crystal & case & theory & result \\
\hline
transition state of the gas-phase protolysis Ru(CH3)Cp(CO)2 + HBr → RuCpBr(CO)2 + CH4 & singlet PES, step 2/2 & ωB97X-D3(BJ) & Ru–C separation for the bond that undergoes scission in the reaction 2.73 angstrom; Ru-C Mayer bond order (bond broken by the reaction) 0.23; H–Br separation for the bond that undergoes scission in the reaction 2.61 angstrom; H-Br Mayer bond order (bond broken by the reaction) 0.05; Ru–Br distance (bond formed in the reaction) 3.31 angstrom; ruthenium-bromine bond order from Mayer analysis for the bond that the reaction forms 0.21 \\
gaseous Ru(C5Me5)2 & - & PBE0-D3(BJ) & R(Ru-C), central atom-ligand 2.169 angstrom \\